Simulation summary

HSE06 run on CuGaCr4S8 [F-43m], neutral Cu interstitial, 28-atom cell, from the pure elements (remark: not the ground state; doubtful: it includes the strain energy of another functional's geometry) finished: ΔE_f = 1.79 eV
HSE06 run on AgCd2AlSe4 [I-42m], (100) surface, 12.0 Å film finished: calculated electronic band gap = 1.79 eV
HSE06 run on BaAs3 [#12] finished: calculated electronic band gap = 0.98 eV
r2SCAN+rVV10 run on 1T-ZrTe2 [#164], Pb at the Zr position, 5.56% Pb substitution finished: DOS near E_F (about ±0.4 eV) = 0.269 states/eV per atom
PBEsol+DMFT run on Cs2NiBr5 [#107], (100) facet, 11.3 Å thick layer finished: maximum dynamically screened moment of a d shell in the paramagnetic state = 1.153 μB, largest equal-time local magnetic moment of any d shell = 1.467 μB
PET-OMAD-S (machine-learned potential) run on MgHg4STe4 [#119] finished: heat of formation = -0.26 eV per atom
r²SCAN run on Nb4Pt [#12] finished: cell volume per atom = 17.2 Å³ per atom
r²SCAN run on δ-Pd2Al3, Ti at the Pd position, 1 out of 18 finished: ΔE_sub = 3.03 eV
optB88-vdW run on LuSbI6 [C2], sheet, 2 layers finished: electron affinity = 3.68 eV
GGA-PBEsol run on Mg5IrPd4 [#123], (101) facet, 9.3 Å thick layer finished: DOS near E_F (about ±0.2 eV) = 0.420 states/eV per atom
optB86b-vdW run on Nb2Al3 [#12], (100) facet, 10.4 Å thick layer (remark: doubtful: it includes the strain energy of another functional's geometry) finished: surface formation energy = 2.00 J/m²
r2SCAN+rVV10 run on SrMg2Zn2 [#139], (100) facet, 13.3 Å thick layer finished: workfunction = 3.41 eV